First-principles data

With r2SCAN shifted to the HSE06 gap, we obtain for AlBiO<sub>3</sub> [Pnma] a n<sub>∞</sub> of 2.40, an electronic part of the relative permittivity (ε<sub>el</sub>) of 5.77, an index of refraction at 589 nm of 2.50, a zero-frequency electronic birefringence Δn(0) of 0.027, a Δn(589 nm) of 0.036 and an Abbe number of 19.